DFT results

Task: estimate the PET-OMAD-S+D3(BJ) (machine-learned potential) result for W2MoSi6 in C222 (remark: without LO-TO splitting).
Answer: highest Γ-point phonon frequency 432 1/cm

Task: estimate the PET-OMat-S (machine-learned potential) result for BaSnPCl in R3m (remark: without LO-TO splitting).
Answer: highest Γ-point phonon frequency 242 1/cm

Task: estimate the LDA result for B2 CoFe (P = 4.5 GPa) (remark: without LO-TO splitting).
Answer: highest Γ-point phonon frequency 244 1/cm

Q: What does PBEsol give for PtPbSeTe in P4/mmm (remark: without LO-TO splitting)?
A: The highest Γ-point phonon frequency is 177 1/cm.